## amorphous InGaZnO4 cooled from the melt at 270 K/ps, O atom (bonded to 3 Ga and 1 Zn; to 2 Ga without the defect; 3.39 Å from the defect) at an O vacancy holding one H (charge -1; as H on metal; the missing O was bonded to 1 In and 2 Ga; nearest metals Ga at 1.7 Å, Ga at 1.8 Å, In at 2.5 Å, Ga at 3.4 Å and Zn at 3.4 Å)
HSE06 on r²SCAN geometries results
remark: such values missed their lab check; a learned potential made the glass; metals trap two of the electrons, and in HSE06 such forms are almost never as stable as charge +1; includes a lasting rearrangement of the glass; the sign means little, as η is near 1
NQCC C_Q for ¹⁷O: -4.52 MHz